Computed values

transition-state theory on optB88-vdW//r2SCAN+rVV10 run on bare Cu(110), reaction MoCl5 → MoCl4* + Cl* at a full inhibitor layer of (dimethylamino)trimethylsilane (bound by SiMe3(NMe2) → SiC5H14N* + ½ H2; 1.9 per nm²), 1.08 nm² cell, gas at 10 Pa (remark: not checked against measurements; an unconfirmed saddle; the inhibitors move aside, over an unknown barrier; the product can fall back, so it assumes a further step that takes 1 s; with estimated vibrations) finished: log10 of the net rate per site in s⁻¹, ignoring competing reactions (250 °C) = 2.4, log10 of the net rate per site in s⁻¹, ignoring competing reactions (400 °C) = 2.0, log10 of the net rate per site in s⁻¹, ignoring competing reactions (550 °C) = 1.8
transition-state theory on optB88-vdW//r2SCAN+rVV10 run on bare W(110), reaction HfCp(NMe2)3 → C11H22HfN3* + H* (by C-H scission; HfCp(NMe2)3 = (cyclopentadienyl)tris(dimethylamido)hafnium) at a full inhibitor layer of 1-octanethiol (bound by OctSH → C8H17S* + ½ H2; 6.1 per nm²), less one molecule per cell,, 1.48 nm² cell, gas at 10 Pa (remark: not checked against measurements; from a constrained structure, not a true saddle; the final products' energy is unknown; with estimated vibrations) finished: log10 of the net rate per site in s⁻¹, ignoring competing reactions (150 °C) = -57.5, log10 of the net rate per site in s⁻¹, ignoring competing reactions (250 °C) = -47.9, log10 of the net rate per site in s⁻¹, ignoring competing reactions (350 °C) = -41.3